Formula	Space group	Theory	Remark	Energy of formation [eV/atom]	lab value
Mn-Fe-Co compound Mn3Fe2Co	Cmm2, orthorhombic	DFT (r2SCAN)	doubtful: it relaxed to a cell whose proportions differ from the given one's by over 8%	0.12	-
Co2AgCu	I4/mmm	hybrid DFT (HSE06)	doubtful: it includes the strain energy of another functional's geometry	0.12	-
CrB-type vanadium monoboride	-	DFT (LDA)	-	-0.91	formation enthalpy -138.49 kJ/mol (298 K)
Ca2Co3O8	C2/m	DFT-PBEsol	-	-1.74	-
Co4V2SiGe3	Amm2, orthorhombic	PET-OMat-S (machine-learned potential)	-	-0.08	-
FeNi3P2 (iron nickel phosphide)	C2/c, monoclinic	SevenNet-0 (machine-learned potential)	-	-0.50	-
Li2BaAs2 (lithium barium arsenide)	I4/mmm, tetragonal	DFT (r2SCAN)	-	-1.03	-
Bi4Ta2O11 (bismuth tantalum oxide)	P-1, triclinic	DFT (LDA)	doubtful: it includes the strain energy of another functional's geometry	-2.25	-
manganese monogermanide	P6/mmm, hexagonal	DFT (LDA)	doubtful: it includes the strain energy of another functional's geometry	-0.10	-
Pt-Cu-Ag compound PtCu4Ag	C2/m, monoclinic	DFT-PBEsol	-	-0.03	-
Al2SeSTe	Cc	DFT (r2SCAN)	-	-0.96	-
V-Ni compound VNi5	C2/m, monoclinic	DFT-PBEsol	-	-0.18	-
Sc10Ga3As3 (scandium gallium arsenide)	P-62m, hexagonal	DFT-PBEsol	-	-0.89	-
Al4InGaP4As2	Cm, monoclinic	hybrid DFT (HSE06)	-	-0.59	-
Sn3Ge5S2Se4Te2	I4mm, tetragonal	DFT (r2SCAN)	doubtful: it includes the strain energy of another functional's geometry	-0.19	-
Ag4SiGeTe6	Cm, monoclinic	DFT-PBEsol	-	-0.02	-